PBEsol run on Sc3Ni4Zn2 in No. 12, same cell size and shape as Sc3Pd4Zn2 finished: Debye temperature from elastic constants = 261.1 K